1. ScHf3Zr2 (space group P-62m, #189): HSE calculated electronic band gap 0.00 eV
2. Bi4Te4SeS (space group P2/m): rVV10 VRH shear modulus G 19.39 GPa, Young's modulus E in the Hill approximation 48.95 GPa, isotropic Poisson ratio (VRH) 0.262
3. Pb7Sn3 (space group C2/m, #12): HSE electronic density of states near the Fermi level (within about 0.2 eV) 0.450 states/eV per atom
4. W (space group Im-3m, #229), uniaxial strain ∥ [110]: +1.5%: r²SCAN crystallographic density Dx 19.08 g cm⁻³, nearest-neighbor distance averaged over all atoms 2.732 Å, distance from tungsten to the closest atom in its first coordination shell 2.732 Å, maximum first-shell bond length around tungsten 2.768 Å, average lateral strain -0.444 % [measured: unstrained W (cubic, Im-3m): density = 19.3 g/cm³]